Simulation summary

[r2SCAN with HSE06's shift] amorphous Ge17Se68Te15 (remark: a learned potential made the glass): index of refraction at 1550 nm = 2.798
[r2SCAN+rVV10] amorphous Sn45Al26In18Ga11 oxide (remark: a learned potential made the glass): mass density (ρ) = 5.842 g/cm³, modulus of elasticity in tension = 131 GPa, mean number of nearest neighbours around a cation = 5.43, average distance between bonded atoms = 2.009 Å, E_form = -2.14 eV atom⁻¹
[r2SCAN] amorphous Sb15Ge9S44Te32 (remark: a learned potential made the glass): dielectric constant κ (static) = 18.2
[r2SCAN with HSE06's shift] amorphous 49.4TiO2–12.4La2O3–22.5SiO2–15.7HfO2 (mol%) (remark: a learned potential made the glass): computed Tauc optical gap = 4.50 eV, index of refraction at 633 nm = 2.045
[r2SCAN with HSE06's shift] amorphous 61.3ZnO–15.6In2O3–23.1SiO2 (mol%) (remark: a learned potential made the glass): index of refraction at 633 nm = 1.926
[r2SCAN] amorphous 36.2In2O3–46.2SnO2–11.5Ga2O3–6.2Al2O3 (mol%) (remark: a learned potential made the glass): dielectric constant κ (static) = 14.4
[r2SCAN with HSE06's shift] amorphous SiO0.58N0.947 (remark: a learned potential made the glass): computed Tauc optical gap = 5.15 eV, index of refraction at 633 nm = 1.862
[r2SCAN with HSE06's shift] amorphous As20Te53S27 (remark: a learned potential made the glass): index of refraction at 1550 nm = 4.178
[r2SCAN with HSE06's shift] amorphous Si0.9Mg0.1O1.267N0.422 (remark: a learned potential made the glass): computed Tauc optical gap = 5.54 eV, index of refraction at 633 nm = 1.617
[r2SCAN+rVV10] amorphous 71HfO2–23.2La2O3–5.8Ta2O5 (mol%) (remark: a learned potential made the glass): mass density (ρ) = 8.103 g/cm³, modulus of elasticity in tension = 106 GPa, mean number of nearest neighbours around a cation = 6.51, average distance between bonded atoms = 2.250 Å, E_form = -3.70 eV atom⁻¹
[r2SCAN] amorphous 20.5La2O3–15.7TiO2–63.9TeO2 (mol%) (remark: a learned potential made the glass): dielectric constant κ (static) = 18.6
[r2SCAN with HSE06's shift] amorphous 42.9La2O3–47.1SiO2–10TiO2 (mol%) (remark: a learned potential made the glass): computed Tauc optical gap = 4.87 eV, index of refraction at 633 nm = 1.918
[r2SCAN+rVV10] amorphous 67.4SiO2–29MgO–3.6B2O3 (mol%) (remark: a learned potential made the glass): mass density (ρ) = 2.488 g/cm³, modulus of elasticity in tension = 78.6 GPa, mean number of nearest neighbours around a cation = 4.12, average distance between bonded atoms = 1.736 Å, E_form = -2.94 eV atom⁻¹
[r2SCAN with HSE06's shift] amorphous Si0.89Al0.11O1.694N0.168 (remark: a learned potential made the glass): computed Tauc optical gap = 6.40 eV, index of refraction at 633 nm = 1.528
[HSE06] amorphous Si56Al28La16 oxide (remark: a learned potential made the glass): computed band gap (tail states included) = 5.75 eV
[a learned potential] amorphous Si0.72Al0.28O1.07N0.527: mass density (ρ) = 2.690 g/cm³, atomic number density = 80.48 atoms/nm³, mean cation co-ordination number = 4.06
[r2SCAN] amorphous In43Sn30Ge16Ga11 oxide (remark: a learned potential made the glass): dielectric constant κ (static) = 14.6
[r2SCAN] amorphous 50.3ZnO–26.2GeO2–9.3In2O3–14.2SnO2 (mol%) (remark: a learned potential made the glass): dielectric constant κ (static) = 12.9
[r2SCAN+D3] amorphous Ge17Se83 (remark: a learned potential made the glass): E_form = -0.0604 eV atom⁻¹
[r2SCAN with HSE06's shift] amorphous 42.5Al2O3–42.5HfO2–15Y2O3 (mol%) (remark: a learned potential made the glass): computed Tauc optical gap = 5.83 eV, index of refraction at 633 nm = 1.859
[r2SCAN with HSE06's shift] amorphous 25Al2O3–45HfO2–30SiO2 (mol%) (remark: a learned potential made the glass): computed Tauc optical gap = 5.95 eV, index of refraction at 633 nm = 1.803
[r2SCAN] amorphous Si48Al29P23 oxide (remark: a learned potential made the glass): dielectric constant κ (static) = 4.19
[r2SCAN with HSE06's shift] amorphous Ge40As6Te54 (remark: a learned potential made the glass; this method failed a lab check: Tauc gap, between like materials): computed Tauc optical gap = 0.411 eV
[r2SCAN] amorphous 41.3La2O3–39.1TiO2–15.9HfO2–3.6Ta2O5 (mol%) (remark: a learned potential made the glass): dielectric constant κ (static) = 24.3
[r2SCAN+rVV10] amorphous 75.8SiO2–24.2La2O3 (mol%) (remark: a learned potential made the glass): mass density (ρ) = 4.182 g/cm³, modulus of elasticity in tension = 78.4 GPa, mean number of nearest neighbours around a cation = 5.32, average distance between bonded atoms = 2.110 Å, E_form = -3.31 eV atom⁻¹
[r2SCAN+rVV10] amorphous Si61Y39 oxynitride with 52% N (remark: a learned potential made the glass): mass density (ρ) = 3.884 g/cm³, modulus of elasticity in tension = 131 GPa, mean number of nearest neighbours around a cation = 4.95, average distance between bonded atoms = 2.046 Å, E_form = -2.32 eV atom⁻¹
[r2SCAN] amorphous 84.4HfO2–15.6Al2O3 (mol%) (remark: a learned potential made the glass): dielectric constant κ (static) = 16.0
[r2SCAN with HSE06's shift] amorphous 35.1In2O3–33.8ZnO–17.6ZrO2–13.5GeO2 (mol%) (remark: a learned potential made the glass): index of refraction at 633 nm = 2.071
[HSE06] amorphous As24Ge12Se64 (remark: a learned potential made the glass): computed Eg (without band tails) = 2.29 eV
[r2SCAN with HSE06's shift] amorphous 34.2Ta2O5–65.8HfO2 (mol%) (remark: a learned potential made the glass): computed Tauc optical gap = 4.75 eV, index of refraction at 633 nm = 2.121
[r2SCAN] amorphous Si91C9 (2.246 g/cm3) (remark: a learned potential made the glass): dielectric constant κ (static) = 16.5
[r2SCAN] amorphous 87Ta2O5-13Nb2O5 (mol%) (remark: a learned potential made the glass): dielectric constant κ (static) = 21.5